We ran PET-OMat-S (machine-learned potential) on Cd5MgSeTe5 [P3m1, No. 156] and found that its ΔH_f is -0.57 eV per atom.
When C3H6Cl6Si3 [P-1] (at 0.5 GPa) is calculated with r²SCAN+D3(BJ)-ATM, the calculated lowest direct bandgap is 5.906 eV.
We ran HSE06 on MoSr2O5 [I4mm, No. 107] and found that its ΔH_f is -2.52 eV per atom.
When V2SnS5Te [P3m1, No. 156] (+1.5% (0001) biaxial strain) is calculated with r²SCAN+D3(BJ), the unit-cell edge length a is 3.455 Å, the unit-cell parameter c is 17.99 Å, the density is 4.540 g/cm3, the avg. NN distance r_NN is 2.498 Å, the shortest V–neighbor distance in the first coordination shell is 2.363 Å and the longest V bond length in the first coordination shell is 2.445 Å.
When Ni4CoSr [P-6m2, No. 187] is calculated with PBEsol, the magnetic moment is 0.57 μB/atom.
When As2Te3 [R-3c] is calculated with TASK, the D(E) averaged from about 0.2 eV below to about 0.2 eV above E_F is 0.070 states/eV per atom.
We ran r2SCAN on In5Al2As3Sb4 [R3m] and found that its volume is 30.6 Å³/atom.
We ran PBEsol on ZnNi3Hf4 [P4/mmm, No. 123] and found that its ΔH_f is -0.36 eV per atom.
When Nb6Re [R-3] is calculated with GFN1-xTB (tight binding), the frequency of the lowest Γ-point optical mode (negative values denote imaginary frequencies) is 86.24 cm^-1.
We ran r2SCAN on AlAg3F8 [C222, No. 21] and found that its D(E) averaged from about 0.4 eV below to about 0.4 eV above E_F is 0.487 states/eV per atom.
We ran r2SCAN on RbIn2TiCl6 [R3] (+1.5% biaxial strain in the (0001) plane, other dimensions held) and found that its magnetic moment is 0.10 μB/atom.
We ran TPSS on PtRhV2 [Cmmm, No. 65] and found that its calculated band gap is 0.00 eV.